crystal	space group	case	theory	remark	result	observed
BaIrO2	Cmcm	-	DFT (PBEsol)	-	atomic volume 17 Å³ per atom	-
BeCN2	I-4m2, no. 119	-	r2SCAN meta-GGA	-	a-axis length 2.971 angstrom; c lattice constant 8.587 angstrom; mass per unit volume 2.148 g/cc; mean nearest-neighbour distance 1.355 angstrom; d_min(N–first shell) 1.223 angstrom; longest center-to-vertex distance in the N coordination polyhedron 1.223 angstrom	-
CdZnS2	P3m1, no. 156	-	DFT (PBEsol)	-	lowest optical-branch frequency at the BZ center (negative for an imaginary mode) 56.55 cm-1; directionally averaged lattice thermal conductivity κ_L at 300 K 10.57 W/m·K; κ_lat ⊥ c at 300 K 10.81 W/m·K; κ_ph ∥ c at 300 K 10.08 W/m·K; lattice thermal conductivity (κ_xx + κ_yy + κ_zz)/3 at 300 K with one isotope per element 11.15 W/m·K	-
zincblende AlAs	-	+1% biaxial strain in the (111) plane	DSH	-	theoretical electronic band gap 2.3 eV	unstrained AlAs (F-43m): band gap = 2.16 eV (298 K)
Rb2ThSnS4	P2/m, no. 10	-	MGGAC	-	effective mass of electrons 0.88 mₑ	-
GaAl3N3Sb	Cm	-	PET-MAD-S 1.6 (machine-learned potential)	-	ΔH_f -0.6 eV atom⁻¹	-
CsRb2WO3F3	R3, no. 146	-	mBEEF	-	mixing energy relative to Rb3WO3F3 and Cs3WO3F3 in the R3 structure -6.380 meV/atom	-
K2Te5	C2/m, no. 12	-	r2SCAN meta-GGA	-	effective mass of electrons 0.16 mₑ	-
PbSe2	I4/mcm, no. 140	-	DFT (PBEsol)	-	lowest optical-branch frequency at the BZ center (negative for an imaginary mode) -47.95 cm-1	-
LiNbO3-type ZnTiO3	R3c	-	r²SCAN+D3(BJ)-ATM	-	atomic volume 10 Å³ per atom	-
PdSi2	I4/mcm, no. 140	on the lattice of CoSi2	HSEsol	without LO-TO splitting	top zone-centre optical mode 568 cm-1	-
K2MnI5Br	I4mm, no. 107	-	DFT (PBEsol)	-	ΔH_f -1.0 eV atom⁻¹	-
Al3B2As5	Imm2, no. 44	-3% biaxial strain in the (100) plane	HSE06 hybrid DFT	-	atomic volume 18 Å³ per atom	-
LuMoO4I	C2/m, no. 12	-	DFT (PBEsol)	-	G_Hill 22.50 GPa; Hill-averaged Young's modulus 61.41 GPa; ν_H 0.365; longitudinal sound velocity v_l (polycrystalline) 4.221 km/s; polycrystalline transverse sound velocity 1.949 km/s	-
Ga5N3P2	R3m, no. 160	-	r²SCAN+SOC	-	density of states within about 0.2 eV of the Fermi energy 0.042 states/eV per atom	-
LaPt4Zn	F-43m, no. 216	-	DFT (PBEsol)	-	density of states within about 0.2 eV of the Fermi energy 0.358 states/eV per atom; G_Hill 47.02 GPa; Hill-averaged Young's modulus 129.6 GPa; C11 240.6 GPa; C12 145.3 GPa; C44 46.61 GPa	-